Task: estimate the GGA-PBE result for α-quartz-type gallium(III) arsenate.
Answer: calculated bandgap 3.17 eV

Task: estimate the LDA result for CdSb-type zinc monoantimonide (+2% uniaxial strain parallel to [100]).
Answer: calculated bandgap 0.00 eV
Measurements on unstrained ZnSb (Pbca) find a band gap of 0.56 eV.

Q: What does HSE06@PBE give for the gallium niobium carbide GaNbC2 (P63mc, #186)?
A: The calculated bandgap is 0.99 eV.

Task: estimate the GGA-PBE result for the copper cadmium zinc oxide Cu2CdZnO4 (P4/mmm, #123).
Answer: calculated bandgap 0.00 eV

Task: estimate the B3LYP result for Ga5P3AsSb (Cm, #8).
Answer: calculated bandgap 0.83 eV

Task: estimate the AM05 result for bixbyite indium sesquioxide.
Answer: calculated bandgap 0.88 eV
In the lab, In2O3 (Ia-3) shows an optical gap of 3.71 eV (bixbyite).

Task: estimate the GGA-PBE result for HfZrGe2O8 (P2, #3) (at the lattice parameters of HfZrTi2O8).
Answer: calculated bandgap 3.05 eV

Task: estimate the GGA-PBEsol result for TaNbMo2Ir4Si4 (Pm) (-2.4% biaxial strain in the (001) plane).
Answer: calculated bandgap 0.00 eV